{"compound": "tetragonal Tb2Pd2In", "space_group": "P4/mbm, #127", "method": "DFT (r2SCAN)", "superconducting temperature at other mu star without 4f moments (0.10) [K]": 0.43, "superconducting temperature at other mu star without 4f moments (0.16) [K]": 0.00}